Simulation summary

At the HSE06 on r2SCAN geometries level, a Ga atom (bonded to 4 O at 1.81 to 1.90 Å) (the lower in coupling of 2 such) in amorphous InGaZnO₄ (a-InGaZnO₄) (sample 5, generated by quenching, no defect introduced) (remark: such values missed their lab check; a learned potential made the glass) shows a ⁷¹Ga C_Q of -14.1 MHz.

At the HSE06 on r2SCAN geometries level, a Ga atom (bonded to 5 O; 3.63 Å from the defect) at an O vacancy holding one H (charge -1; as H on metal; the missing O was bonded to 1 In, 1 Ga and 1 Zn; nearest metals Zn at 1.5 Å, Ga at 1.6 Å, In at 2.4 Å, Ga at 3.1 Å and Zn at 3.3 Å) in In-Ga-Zn oxide (amorphous, 1:3:2 metal atomic ratio) (remark: such values missed their lab check; a learned potential made the glass; the structure isn't a minimum in HSE06; metals trap two of the electrons, and in HSE06 such forms are almost never as stable as charge +1) shows a ⁷¹Ga C_Q of -24.3 MHz.

According to HSE06 on r2SCAN geometries, a Ga atom (bonded to 5 O; 3.69 Å from the defect) at an O vacancy (charge 0; the missing O was bonded to 3 Ga; nearest metals Ga at 1.5 Å, Ga at 1.8 Å, Ga at 2.1 Å, Ga at 3.2 Å and Ga at 3.5 Å) in amorphous In-Ga oxide (In:Ga = 1:5) (remark: such values missed their lab check; a learned potential made the glass) has a ⁷¹Ga C_Q of -15.4 MHz.

According to DFT-r2SCAN, a Ga atom (bonded to 5 O; 3.14 Å from the defect) at interstitial H (charge -1; as H on metal; nearest metals Ga at 1.5 Å, Ga at 2.7 Å, Ga at 2.9 Å, Ga at 3.1 Å and Ga at 3.4 Å) in amorphous Ga₂O₃ (a-Ga₂O₃) (remark: such values missed their lab check; a learned potential made the glass; usually not the lowest form at this charge) has a ⁷¹Ga C_Q of -6.5 MHz and an electric field gradient asymmetry parameter of 0.77.

At the HSE06 on r2SCAN geometries level, a Ga atom (bonded to 4 O; 2.79 Å from the defect) at interstitial H (charge +1; as a hydroxyl; nearest metals In at 2.6 Å, In at 2.6 Å, In at 2.7 Å, Ga at 2.8 Å and In at 3.0 Å) in In-Ga-Zn oxide (amorphous, 4:2:3 metal atomic ratio) (remark: such values missed their lab check; a learned potential made the glass) shows a ⁷¹Ga C_Q of -5.0 MHz.

According to LAK on r2SCAN geometries, a Ga atom (bonded to 5 O at 1.84 to 2.32 Å) in In-Ga-Zn oxide (amorphous, 1:2:1 metal atomic ratio) (sample 4, generated by quenching, no defect introduced) (remark: such values missed their lab check; a learned potential made the glass) has a ⁷¹Ga C_Q of 26.1 MHz.

According to LAK on r2SCAN geometries, a Ga atom (neighbours O at 1.80, 1.83 and 1.85 Å; H at 1.66 Å; nearest metal Zn at 3.09 Å; 1.66 Å from the defect) at an O vacancy holding two H (charge 0; as two H on metals; the missing O was bonded to 1 In, 1 Ga and 2 Zn; nearest metals Ga at 1.8 Å, Zn at 1.8 Å, Zn at 2.5 Å, In at 2.9 Å and Zn at 3.5 Å) in In-Ga-Zn oxide (amorphous, 1:3:6 metal atomic ratio) (remark: such values missed their lab check; a learned potential made the glass; includes a lasting rearrangement of the glass) has a ⁷¹Ga C_Q of 17.1 MHz and an electric field gradient asymmetry parameter of 0.55.

According to r2SCAN with semicore states, a Ga atom (bonded to 4 O at 1.82 to 1.88 Å) in In-Ga-Zn oxide (amorphous, 2:1:3 metal atomic ratio) (sample 1, generated by quenching, no defect introduced) (remark: such values missed their lab check; a learned potential made the glass) has a ⁷¹Ga C_Q of 16.4 MHz.